DFT results

compound  system  functional  remark  shortest N–Si bond length [Å]  largest bond length d(N–Si) [Å]
amorphous Si3N4 with 4.3 F and 4.3 NH per nm²  surface N atom (bonded to 3 Si; 2.1 Å below the surface's top heavy atom; one of 11 alike)  r2SCAN+rVV10  one small patch, and a learned potential made the glass; the surface is metastable, as it has a lower form  1.73  1.74